First-principles data

At the HSE06+D3 level, rhombohedral zinc indium sulfide (biaxially strained by +1% in the (0001) plane) shows a lowest optical phonon at the zone centre (negative if imaginary) of 37.25 cm⁻¹.

According to GGA-PBEsol, MgHfZrPd in P4mm has a resistivity at 300 K of 18.7 μΩ cm.

At the OFR2 level, rhombohedral Pt3In4 in R-3m (remark: doubtful: it includes the strain energy of another functional's geometry) shows a formation energy of -0.49 eV/atom.

At the r²SCAN level, rhombohedral RbYIn2I6 in R3 shows a calculated smallest direct gap of 2.750 eV.

According to GGA-PBEsol, monoclinic Sn2PbSiO8 in C2/m (in the unit cell of Sn2GeSiO8) (remark: doubtful: two programs disagree under PBEsol) has a calculated band gap of 1.32 eV.

According to GGA-PBEsol, tetragonal WRh2Ni in I4/mmm has a density of states within about 0.2 eV of the Fermi level of 0.930 states/eV per atom, a mean Fermi velocity of 3.168 10⁵ m/s, a shear modulus (Hill average) of 137.6 GPa, a Young's modulus (Hill average) of 358.3 GPa, an elastic constant C11 of 412.7 GPa and an elastic constant C12 of 238.8 GPa.

According to GGA-PBEsol, trigonal CaRh2O6 in P-31m has a density of states within about 0.2 eV of the Fermi level of 0.817 states/eV per atom, a spin polarisation near the Fermi level of 38.83 %, a shear modulus (Hill average) of 42.33 GPa, a Young's modulus (Hill average) of 111.4 GPa, an elastic constant C11 of 223.4 GPa and an elastic constant C12 of 128.3 GPa.

At the LDA level, hexagonal LuCuSi in P63mc shows a calculated band gap of 0.00 eV.

According to SevenNet-l3i5 (machine-learned potential), IrInO4 in I41md (remark: without LO-TO splitting) has a highest zone-center phonon of 704 cm-1.

According to r²SCAN, tetragonal YTiHfIr2 in I-4m2 (in the unit cell of YTiNbIr2) has a resistivity times mean free path, ρλ (along c) of 13.95 10⁻¹⁶ Ω m².

According to WC, FeSi-type RuGe (-3% strain applied along the [001] axis) has an energy relative to the unstrained cell of 7.177 meV/atom and a uniaxial stress, positive in tension of -5.441 GPa.

At the HSE level, monoclinic ordered In0.5Ga0.5Sb in Cm shows a calculated band gap of 0.32 eV. Experimentally, In0.5Ga0.5Sb (alloy, F-43m) has a band gap of 0.43 eV.